Computed values

VSnPt2Se8 [P2/m], Nb at the Sn position (Nb_Sn), sublattice concentration 1/4
functional: r2SCAN+rVV10
length of lattice vector a: 6.429 Å
lattice constant b: 3.714 Å
c lattice constant: 11.02 Å
average bond length at the dopant site (6 nearest neighbors): 2.599 Å
change in cell volume per atom: 0.133 %

Hf2TaSi2, (100)-oriented film, ≈14-Å-thick layer, indices in the ordered crystal's lattice basis
functional: GGA-PBEsol
length of lattice vector a: 3.659 Å
lattice constant b: 6.776 Å
mean nearest-neighbour distance: 2.564 Å
thickness excluding van der Waals radii: 12.28 Å

SrPdZnGa [R3m], La at the Sr position (La_Sr), sublattice concentration 1/8
functional: r²SCAN
length of lattice vector a: 4.385 Å
c lattice constant: 16.27 Å
average bond length at the dopant site (11 nearest neighbors): 3.334 Å
change in cell volume per atom: -0.841 %

CaMgAgGa [F-43m], Au at the Ag position (Au_Ag), sublattice concentration 1/8
functional: r²SCAN
length of lattice vector a: 6.967 Å
average bond length at the dopant site (8 nearest neighbors): 2.983 Å
change in cell volume per atom: -0.215 %